BaRhAl4 in Pmma by r²SCAN, from the Fermi surface → mean intraband plasma frequency 3.43 eV